Computed values

formula  symmetry  system  functional  remark  result  lab value
Tl$_5$IBr$_4$  I4/mmm, no. 139  -  r²SCAN+rVV10 shifted to the HSE06 gap  -  refractive index in the long-wavelength limit 2.26; electronic part of the relative permittivity (ε$_{el}$) 5.09; optical constant n at 589 nm 2.41; optical birefringence (λ → ∞) 0.005; Δn(589 nm) 0.009; direct absorption edge (α = 1 μm⁻¹) 2.83 eV  Tl5IBr4 (phase not stated): refractive index 2.468 (at 589 nm)
WB$_2$  Pmmn, no. 59  -  r2SCAN meta-GGA  -  reflectance at 450 nm 46 %; reflectance at 550 nm 48 %; reflectance at 633 nm 49 %; reflectance at 650 nm 49 %  -
ZnSnO$_3$  Pnma, no. 62  -  r2SCAN meta-GGA  -  Bader volume averaged over Zn sites 9.5 Å³; Bader volume averaged over Sn sites 9.7 Å³; Bader volume averaged over O sites 11.9 Å³  -
BaGeO$_2$S  Cmcm, no. 63  -  r2SCAN meta-GGA  -  number of electrons in occupied 2p states per O atom 5.1; VBM-referenced center of mass of the occupied O 2p partial DOS -2.94 eV; number of electrons in occupied 3p states per S atom 5.1; VBM-referenced center of mass of the occupied S 3p partial DOS -1.11 eV  -
ZrTaNb2  Fm-3m  -  r2SCAN meta-GGA  -  density of electronic states at ε$_F$ 1.68 per eV per atom  -
La$_5$AsS$_5$  C2/m, no. 12  -  r²SCAN+rVV10  -  number of electrons in occupied 5d states per La atom 1.9; number of electrons in occupied 4f states per La atom 0.2; La 4f-band center vs. E$_F$ (occupied states) -2.91 eV; number of electrons in occupied 4s states per As atom 1.4; As 4s-band center vs. E$_F$ (occupied states) -10.65 eV; number of electrons in occupied 4p states per As atom 3.7  -
Cs2CdSn  Cmcm  119Sn Mössbauer spectrum  r2SCAN meta-GGA  -  Sn isomer shift δ (vs. CaSnO$_3$ or SnO$_2$) 2.08 mm/s; Mössbauer quadrupole splitting of tin 0.43 mm/s; EFG tensor eigenvalue V$_{zz}$ for Sn -4.63 ×10²¹ V/m²; quadrupole asymmetry parameter for tin 0.83  -
Fe3Cr12S20  P-1  -  r2SCAN meta-GGA  -  C$_{11}$ 122 GPa; C$_{12}$ 51.7 GPa; C$_{13}$ 55.3 GPa; C$_{22}$ 153 GPa; C$_{23}$ 37.0 GPa; C$_{33}$ 157 GPa  -
Sr$_2$Mg  I4/mmm, no. 139  -  r2SCAN meta-GGA  metallic, and in good metals electrons carry most of the heat  B/G 1.54; longitudinal wave velocity 3.45 km s⁻¹; shear sound velocity 2.04 km s⁻¹; average sound velocity 2.26 km s⁻¹; Debye characteristic temperature 191 K; minimum lattice thermal conductivity 0.34 W/mK  -
MnIr$_5$  P2/m, no. 10  -  r2SCAN meta-GGA  -  Mn spin moment magnitude (with SOC) 3.55 Bohr magnetons  -
Li2NpTe3  C2/m  -  r²SCAN+rVV10  -  splitting between the top valence band and the next same-spin band 0.10 eV  -
Eu5Sn2As6  Pbam  -  HSE06 hybrid DFT  -  theoretical band gap 0.00 eV  -
CaScPt$_2$Ga  I-4m2, no. 119  -  r2SCAN meta-GGA  -  Fermi-level DOS including spin-orbit effects 0.44 per eV per atom  -
CaPt2Au3  P6/mmm  -  r2SCAN meta-GGA  -  plasma frequency 5.13 eV; rms Fermi velocity ⟨v_F²⟩^(1/2) 8.27 ×10⁵ m/s; λ × ρ$_0$ 16.2 ×10⁻¹⁶ Ω m²; lowest Drude plasma frequency 4.87 eV; ω$_p$,max 5.62 eV; ρλ along the most favorable axis 13.9 ×10⁻¹⁶ Ω m²  -
Na3Tl3CaBr8  R-3m  -  HSE06 hybrid DFT  -  theoretical band gap 3.57 eV  -
Ti$_4$GaSbN$_2$  P-6m2, no. 187  -  r2SCAN meta-GGA  -  interband imaginary permittivity ε″ at 0.5 eV 68; interband imaginary permittivity ε″ at 0.75 eV 38; interband imaginary permittivity ε″ at 1 eV 38; interband imaginary permittivity ε″ at 1.25 eV 29; interband imaginary permittivity ε″ at 1.5 eV 26; interband imaginary permittivity ε″ at 2 eV 21  -